{"formula": "alpha-quartz silicon dioxide", "case": "nearest-neighbor S_O–Sn_Si pair, charge +1, spin 1/2, about C1 symmetry, nucleus: S with 1 Si at 2.17 Å and 1 Sn at 2.45 Å, part of the defect and with the most spin", "xc": "hybrid DFT (HSE06)", "quadrupole coupling eQVzz/h of ³³S [MHz]": -32.3, "field-gradient asymmetry η": 0.46, "net spin on the atom (in its Voronoi cell) [electrons]": 0.849, "net s spin on the atom (in its PAW sphere) [electrons]": 0.017, "net p spin on the atom (in its PAW sphere) [electrons]": 0.521, "net d spin on the atom (in its PAW sphere) [electrons]": 0.002}